First-principles data

H3PO4-mediated Si–O bond hydrolysis in SiF3–OSi(OH)3 (SiO2 cluster model) in water (plus 3 explicit H2O, etchant conc. 1 M, proceeding associatively) was studied in ωB97M-V/C-PCM//B3LYP-D4 (remark: this method missed its lab check; in ωB97M-V/SMD it lies below a neighboring minimum, so is no barrier from that side), where its Gibbs energy of the third transition state relative to the separated reactants (2 H transfers, 25 °C) equals 24.3 kJ/mol. Within PBE0-D3(BJ)/SMD//B3LYP-D4, the aqueous cleavage of the Ga-As bond of Ga(OH)2(H2O)-AsH2 (a cluster model of GaAs) by HBr (3 further explicit waters, etchant at 1 mol/L, its parts already together, a path on which the metal first binds the new group) (remark: this method missed its lab check; in ωB97M-V/SMD it lies below a neighboring minimum, so is no barrier from that side; includes the metal's uptake of water; the metal may hold too few waters) is found to have a Gibbs energy of the third transition state relative to the separated reactants (Ga-As breaks, 25 °C) of -6.7 kJ/mol. Within LC-ωPBE-D3(BJ)/SMD//B3LYP-D4, Si-Si bond cleavage in Si(SiH3)2(OH)-SiH3 (a cluster model of silicon) by HF2⁻ in aqueous solution (plus 2 explicit H2O, etchant conc. 1 M, proceeding associatively) (remark: this method missed its lab check; in ωB97M-V/SMD it lies below a neighboring minimum, so is no barrier from that side) is found to have a Gibbs energy of the third transition state relative to the separated reactants (H transfer, 25 °C) of 80.4 kJ/mol. Within ωB97M-V/C-PCM//B3LYP-D4, the aqueous cleavage of the Si-O bond of Si(CH3)(OH)2-OSiH3 (a cluster model of a low-k organosilicate) by two HF (3 further explicit waters, etchant at 1 mol/L, its parts already together, associative path) (remark: this method missed its lab check; in ωB97M-V/SMD it lies below a neighboring minimum, so is no barrier from that side) is found to have a Gibbs energy of the third transition state relative to the separated reactants (Si-O breaks, 25 °C) of 45.1 kJ/mol. the aqueous Si(OSiH3)(OH)2-OSiH3 + HF reaction (Si–O cleavage, SiO2 cluster model) (1 further explicit water, etchant at 1 mol/L, associative path) was studied in r2SCAN-D4/SMD//B3LYP-D4 (remark: this method missed its lab check; in ωB97M-V/SMD it lies below a neighboring minimum, so is no barrier from that side), where its Gibbs energy of the third transition state relative to the separated reactants (Si-O breaks, 25 °C) equals 35.4 kJ/mol. Within r2SCAN-D4/SMD//B3LYP-D4, the aqueous cleavage of the Si-Ge bond of Si(OSiH3)3-GeH3 (a cluster model of SiGe under its native oxide) by HF (plus 3 explicit H2O, etchant conc. 1 M, proceeding associatively) (remark: this method missed its lab check; in ωB97M-V/SMD it lies below a neighboring minimum, so is no barrier from that side) is found to have a Gibbs energy of the third transition state relative to the separated reactants (H transfer, 25 °C) of 26.2 kJ/mol. Within r2SCAN-D4/SMD//B3LYP-D4, Si–N bond cleavage in Si(OH)3-NHCH3 (a cluster model of SiCN) by OH⁻ in aqueous solution (plus 3 explicit H2O, etchant conc. 1 M, proceeding associatively) (remark: this method missed its lab check; in ωB97M-V/SMD it lies below a neighboring minimum, so is no barrier from that side) is found to have a Gibbs energy of the third transition state relative to the separated reactants (H transfer, 25 °C) of -11.0 kJ/mol. the aqueous cleavage of the Si-O bond of SiF3-OSi(OSiH3)3 (a cluster model of SiO2) by HF (3 further explicit waters, etchant at 1 mol/L, associative path) was studied in PBE0-D3(BJ)/SMD//B3LYP-D4 (remark: this method missed its lab check; in ωB97M-V/SMD it lies below a neighboring minimum, so is no barrier from that side), where its Gibbs energy of the third transition state relative to the separated reactants (H transfer, 25 °C) equals 9.5 kJ/mol. the aqueous cleavage of the Si-F bond of Si(OSiH3)3-F (a cluster model of fluorinated SiO2) by water (3 further explicit waters, in pure water, associative path) was studied in ωB97M-V/SMD//B3LYP-D4 (remark: this method missed its lab check; in ωB97M-V/SMD it lies below a neighboring minimum, so is no barrier from that side), where its Gibbs energy of the third transition state relative to the separated reactants (H transfer, 25 °C) equals 55.4 kJ/mol. H3O⁺-assisted B–O bond scission by aqueous HF in the BF2–OSi(OH)3 cluster model of borosilicate glass (3 additional explicit water molecules, 1 M preassociated etchant, associative pathway) was studied in ωB97M-V/C-PCM//B3LYP-D4 (remark: this method missed its lab check; no saddle was found, so a constrained structure stands in for it), where its Gibbs energy of the third transition state relative to the separated reactants (B-O breaks, 25 °C) equals 40.6 kJ/mol. Within LC-ωPBE-D3(BJ)/SMD//B3LYP-D4, the aqueous GeF3-OGe(OH)3 + HCl reaction (Ge–O cleavage, GeO2 cluster model) (3 additional explicit water molecules, 1 M preassociated etchant, associative pathway) (remark: this method missed its lab check; in ωB97M-V/SMD it lies below a neighboring minimum, so is no barrier from that side) is found to have a Gibbs energy of the third transition state relative to the separated reactants (H transfer, 25 °C) of -35.0 kJ/mol. Si–O bond cleavage in Si(OH)F2-OSiH3 (a cluster model of SiO2) by HF2⁻ in aqueous solution (plus 6 explicit H2O, etchant conc. 1 M, proceeding associatively) was studied in r2SCAN-D4/SMD//B3LYP-D4 (remark: this method missed its lab check; in ωB97M-V/SMD it lies below a neighboring minimum, so is no barrier from that side), where its Gibbs energy of the third transition state relative to the separated reactants (H transfer, 25 °C) equals -10.3 kJ/mol. the aqueous cleavage of the Si-Si bond of Si(SiH3)(OH)F-SiH3 (a cluster model of silicon) by HF (3 further explicit waters, etchant at 1 mol/L, associative path) was studied in r2SCAN-D4/SMD//B3LYP-D4 (remark: this method missed its lab check; in ωB97M-V/SMD it lies below a neighboring minimum, so is no barrier from that side), where its Gibbs energy of the third transition state relative to the separated reactants (H transfer, 25 °C) equals 45.7 kJ/mol. Within ωB97M-V/C-PCM//B3LYP-D4, the aqueous cleavage of the Si-N bond of Si(NH2)2F-NHSiH3 (a cluster model of silicon nitride) by HF with H3O⁺ (3 further explicit waters, etchant at 1 mol/L, its parts already together, associative path) (remark: this method missed its lab check; in ωB97M-V/SMD it lies below a neighboring minimum, so is no barrier from that side) is found to have a Gibbs energy of the third transition state relative to the separated reactants (H transfer, 25 °C) of -101.6 kJ/mol. the aqueous-phase hydrolysis of the Si-C linkage by H3O⁺ in the Si(OSiH3)2(OH)-CH3 cluster representing a low-κ organosilicate dielectric (microsolvated by 3 additional H2O, c(etchant) = 1 mol/L, dissociative path) was studied in PBE0-D3(BJ)/SMD//B3LYP-D4 (remark: this method missed its lab check; no saddle was found, so a constrained structure stands in for it; in ωB97M-V/SMD it lies below a neighboring minimum, so is no barrier from that side; probably too high, as the hydronium must stay beside the bond), where its Gibbs energy of the third transition state relative to the separated reactants (Si-O forms, Si-C breaks and H transfer, 25 °C) equals 181.7 kJ/mol. Within r2SCAN-D4/SMD//B3LYP-D4, the aqueous cleavage of the Si-As bond of Si(OH)3-AsH2 (a cluster model of arsenic-doped silicon) by HF (plus 3 explicit H2O, etchant conc. 1 M, proceeding associatively) (remark: this method missed its lab check; in ωB97M-V/SMD it lies below a neighboring minimum, so is no barrier from that side) is found to have a Gibbs energy of the third transition state relative to the separated reactants (2 H transfers, 25 °C) of 16.8 kJ/mol. Zr–O bond cleavage in Zr(OH)3-OZr(OH)3 (ZrO2 cluster model) by HF2⁻ and NH4⁺ in aqueous solution (3 additional explicit water molecules, 1 M preassociated etchant, incoming ligand binds to the metal first) was studied in PBE0-D3(BJ)/SMD//B3LYP-D4 (remark: this method missed its lab check; in ωB97M-V/SMD it lies below a neighboring minimum, so is no barrier from that side; includes the metal's uptake of water; the metal may hold too few waters; forms with a further bridge, which can be much lower, were left out), where its Gibbs energy of the third transition state relative to the separated reactants (Zr-F forms, 25 °C) equals -66.3 kJ/mol and its Gibbs energy of the fourth transition state relative to the separated reactants (Zr-O breaks, 25 °C) equals -81.5 kJ/mol. Within r2SCAN-D4/SMD//B3LYP-D4, the aqueous cleavage of the Si-N bond of Si(SiH3)2(NH2)-NHSiH3 (a cluster model of silicon-rich nitride) by acid hydrolysis with H3O⁺ (plus 3 explicit H2O, etchant conc. 1 M, proceeding associatively) (remark: this method missed its lab check; no saddle was found, so a constrained structure stands in for it) is found to have a Gibbs energy of the third transition state relative to the separated reactants (Si-N breaks, 25 °C) of -14.7 kJ/mol. Si-Si bond cleavage in SiH2F-SiH3 (a cluster model of silicon) by OH⁻ in aqueous solution (plus 3 explicit H2O, etchant conc. 1 M, proceeding associatively) was studied in DLPNO-CCSD(T)/CBS//B3LYP-D4 plus ωB97M-V/SMD solvation (remark: this method missed its lab check; in ωB97M-V/SMD it lies below a neighboring minimum, so is no barrier from that side), where its Gibbs energy of the third transition state relative to the separated reactants (H transfer, 25 °C) equals -7.3 kJ/mol. Within ωB97M-V/C-PCM//B3LYP-D4, the aqueous cleavage of the Si-N bond of Si(NH2)F2-NHSiH3 (a cluster model of silicon nitride) by H3PO4 (3 further explicit waters, etchant at 1 mol/L, associative path) (remark: this method missed its lab check; in ωB97M-V/SMD it lies below a neighboring minimum, so is no barrier from that side) is found to have a Gibbs energy of the third transition state relative to the separated reactants (H transfer, 25 °C) of -18.6 kJ/mol and a Gibbs energy of the fourth transition state relative to the separated reactants (2 H transfers, 25 °C) of -42.7 kJ/mol. OH⁻-induced Si–N scission of Si(NHSiH3)(OSiH3)(OH)-NHSiH3 (SiON cluster model) in water (plus 3 explicit H2O, etchant conc. 1 M, proceeding associatively) was studied in ωB97M-V/C-PCM//B3LYP-D4 (remark: this method missed its lab check; in ωB97M-V/SMD it lies below a neighboring minimum, so is no barrier from that side), where its Gibbs energy of the third transition state relative to the separated reactants (Si-N breaks, 25 °C) equals 27.9 kJ/mol. Within LC-ωPBE-D3(BJ)/SMD//B3LYP-D4, the aqueous cleavage of the Si-N bond of Si(NH2)2F-NHSiH3 (a cluster model of silicon nitride) by NH2OH (by its O) (plus 3 explicit H2O, etchant conc. 1 M, proceeding associatively) (remark: this method missed its lab check; in ωB97M-V/SMD it lies below a neighboring minimum, so is no barrier from that side) is found to have a Gibbs energy of the third transition state relative to the separated reactants (H transfer, 25 °C) of 20.4 kJ/mol, a Gibbs energy of the fourth transition state relative to the separated reactants (H transfer, 25 °C) of 0.0 kJ/mol, a Gibbs energy of the sixth transition state relative to the separated reactants (H transfer, 25 °C) of 4.2 kJ/mol and a Gibbs energy of the seventh transition state relative to the separated reactants (H transfer, 25 °C) of 8.1 kJ/mol. the aqueous cleavage of the Si-O bond of SiF2-O in the ring SiF2O(SiH2O)4 (a cluster model of SiO2) by HF2⁻ (plus 3 explicit H2O, etchant conc. 1 M, proceeding associatively) was studied in PBE0-D3(BJ)/SMD//B3LYP-D4 (remark: this method missed its lab check; in ωB97M-V/SMD it lies below a neighboring minimum, so is no barrier from that side), where its Gibbs energy of the third transition state relative to the separated reactants (H transfer, 25 °C) equals -0.8 kJ/mol. Within LC-ωPBE-D3(BJ)/SMD//B3LYP-D4, the aqueous cleavage of the Si-O bond of Si(OH)3-OH by NH2OH (by its O) (plus 3 explicit H2O, etchant conc. 1 M, proceeding associatively) (remark: this method missed its lab check; in ωB97M-V/SMD it lies below a neighboring minimum, so is no barrier from that side) is found to have a Gibbs energy of the third transition state relative to the separated reactants (Si-O breaks, 25 °C) of 75.2 kJ/mol. Within LC-ωPBE-D3(BJ)/SMD//B3LYP-D4, the aqueous cleavage of the Ti-N bond of Ti(OH)3-NHTi(OH)3 (a cluster model of the oxidised surface of a nitride of Ti) by NH2OH (by its O) (pathway with the entering group first bound to the metal, at 1 M etchant with 3 more explicit waters) (remark: this method missed its lab check; no saddle was found, so a constrained structure stands in for it; includes the metal's uptake of water; the metal may hold too few waters; forms with a further bridge, which can be much lower, were left out) is found to have a Gibbs energy of the third transition state relative to the separated reactants (Ti-N breaks, 25 °C) of -4.2 kJ/mol. the aqueous cleavage of the Si-N bond of Si(NHSiH3)2(NH2)-NHSiH3 (a cluster model of silicon nitride) by HF2⁻ (3 further explicit waters, etchant at 1 mol/L, associative path) was studied in LC-ωPBE-D3(BJ)/SMD//B3LYP-D4 (remark: this method missed its lab check; in ωB97M-V/SMD it lies below a neighboring minimum, so is no barrier from that side), where its Gibbs energy of the third transition state relative to the separated reactants (H transfer, 25 °C) equals 44.0 kJ/mol. the aqueous cleavage of the B-N bond of B(NH2)(OH)-NHB(NH2)2 (a cluster model of boron nitride) by HF with H3O⁺ (3 additional explicit water molecules, 1 M preassociated etchant, associative pathway) was studied in PBE0-D3(BJ)/SMD//B3LYP-D4 (remark: this method missed its lab check; no saddle was found, so a constrained structure stands in for it), where its Gibbs energy of the third transition state relative to the separated reactants (B-N breaks, 25 °C) equals -14.2 kJ/mol. Within PBE0-D3(BJ)/SMD//B3LYP-D4, Si–O bond cleavage in SiF3-OSi(OH)3 (a cluster model of SiO2) by aqueous F⁻ in the presence of NH4⁺ (3 additional explicit water molecules, 1 M preassociated etchant, associative pathway) (remark: this method missed its lab check; in ωB97M-V/SMD it lies below a neighboring minimum, so is no barrier from that side) is found to have a Gibbs energy of the third transition state relative to the separated reactants (2 H transfers, 25 °C) of 2.3 kJ/mol and a Gibbs energy of the fourth transition state relative to the separated reactants (H transfer, 25 °C) of 3.1 kJ/mol. Si-Si bond cleavage in SiH2(OH)-SiH2OH (a cluster model of silicon) by HF2⁻ in aqueous solution (plus 3 explicit H2O, etchant conc. 1 M, proceeding associatively) was studied in r2SCAN-D4/SMD//B3LYP-D4 (remark: this method missed its lab check; in ωB97M-V/SMD it lies below a neighboring minimum, so is no barrier from that side), where its Gibbs energy of the third transition state relative to the separated reactants (2 H transfers, 25 °C) equals 40.6 kJ/mol. the Ge(OH)3-SiH3 + CH3C(O)OOH reaction in water (Ge-Si bond oxidation, cluster model of SiGe) (reactants plus 3 explicit H2O, etchant conc. 1 M, multistep oxidative route) was studied in ωB97M-V/SMD//B3LYP-D4 (remark: this method missed its lab check; in ωB97M-V/SMD it lies below a neighboring minimum, so is no barrier from that side), where its Gibbs energy of the third transition state relative to the separated reactants (Ge-Si breaks, 25 °C) equals 69.5 kJ/mol. the aqueous cleavage of the Si-Si bond of SiH3-SiH3 (a cluster model of silicon) by water (helped by ethylenediamine) (3 further explicit waters, etchant at 1 mol/L, associative path) was studied in LC-ωPBE-D3(BJ)/SMD//B3LYP-D4 (remark: this method missed its lab check; in ωB97M-V/SMD it lies below a neighboring minimum, so is no barrier from that side), where its Gibbs energy of the third transition state relative to the separated reactants (H transfer, 25 °C) equals 62.3 kJ/mol. the F⁻-assisted aqueous reaction Si(NH2)3-NHSiH3 + H2O (Si–N cleavage, silicon nitride cluster model) (plus 3 explicit H2O, etchant conc. 1 M, proceeding associatively) was studied in PBE0-D3(BJ)/SMD//B3LYP-D4 (remark: this method missed its lab check; in ωB97M-V/SMD it lies below a neighboring minimum, so is no barrier from that side), where its Gibbs energy of the third transition state relative to the separated reactants (H transfer, 25 °C) equals 44.8 kJ/mol and its Gibbs energy of the fourth transition state relative to the separated reactants (Si-N breaks, 25 °C) equals 45.2 kJ/mol.